DFT results

* rhombohedral Ba2CaZn3O3S3 (R3), biaxially strained by -3% in the (0001) plane: r²SCAN+D3(BJ) orientationally averaged electronic relative permittivity ε_r,∞ 4.614, zero-frequency electronic refractive index (directional average) 2.148, refractive index difference n_e − n_o -0.173
* orthorhombic SrYAgSe3 (Cmcm): PBEsol orientationally averaged electronic relative permittivity ε_r,∞ 7.824, zero-frequency electronic refractive index (directional average) 2.797